Simulation summary

tetragonal SrScZrPt2 in I-4m2 by DFT (r2SCAN) -> colour CIELAB (L*) 74, colour CIELAB (a*) -5, colour CIELAB (b*) 10, colour CIELAB (C*) 12
IrVSe4 in Cm by r2SCAN+rVV10 -> plasma frequency 0.31 eV, rms Fermi velocity 1.38 ×10⁵ m/s, resistivity times mean free path 753 ×10⁻¹⁶ Ω m², lowest plasma frequency 0.23 eV, highest plasma frequency 0.36 eV, resistivity times mean free path along best axis 618 ×10⁻¹⁶ Ω m²
tetragonal V2Mo3Ru in I4_1/amd by DFT (r2SCAN) -> resistivity times mean free path along worst axis 10.3 ×10⁻¹⁶ Ω m²
monoclinic RbCrP2Se4S3 in C2 by r2SCAN+rVV10 -> hole mass (at 16° from the normal to the bc plane) 1.8 m_e, hole mass (at 16° from c) 6.4 m_e, hole mass (along b) 14 m_e
trigonal KPbInCl6 in P-31c by r2SCAN+rVV10 -> field gradient Vzz (K) 0.23 ×10²¹ V/m², field gradient's asymmetry (K) 0.00, quadrupole coupling size (K) 0.338 MHz, highest NQR line (K) 0.169 MHz, field gradient Vzz (Pb) 8.00 ×10²¹ V/m², field gradient's asymmetry (Pb) 0.00
hexagonal Hf3IrCu2Al3 in P-62m by DFT (r2SCAN) -> interband ε2 (0.5 eV) 44, interband ε2 (0.75 eV) 28, interband ε2 (1 eV) 28, interband ε2 (1.25 eV) 29, interband ε2 (1.5 eV) 24, interband ε2 (2 eV) 20
LiCrGe2O6 pyroxene by r2SCAN+U -> formation energy -2.11 eV per atom
orthorhombic Mg6In5Bi in Immm by DFT (r2SCAN) -> interband ε2 (3 eV) 9.2, interband ε2 (5 eV) 1.7
trigonal RbNiCrCl6 in P312 by r2SCAN+U+rVV10 -> magnetisation 0.048 T
rhombohedral Y2ScNi9 in R-3m by DFT (r2SCAN) -> magnetic moment 0.17 μB per atom
monoclinic Rb3SbAt in C2/m by r2SCAN+rVV10 -> mean Bader charge (Rb) 0.74 e, mean Bader charge (Sb) -1.39 e, mean Bader charge (At) -0.84 e
monoclinic Ba2O(SO4) in C2/m by DFT (r2SCAN) -> bulk modulus 36 GPa
monoclinic Ba2Gd(BO3)2Cl in P2_1/m by hybrid DFT (HSE06) -> theoretical least direct gap 5.84 eV
cubic perovskite SrNbO3 in Pm-3m by DFT (r2SCAN) -> states at the Fermi level per eV per atom of its element (Sr 4d) 0.046, states at the Fermi level per eV per atom of its element (Nb 4d) 0.97, states at the Fermi level per eV per atom of its element (O 2p) 0.053
Sr3SeF3 in R-3 by DFT (r2SCAN) -> mean Bader charge (Sr) 1.54 e, mean Bader charge (Se) -1.51 e, mean Bader charge (F) -0.89 e
Y3RhPt2In2Ge in Amm2 by DFT (r2SCAN) -> states at the Fermi level per eV per atom of its element (Ge 4p) 0.46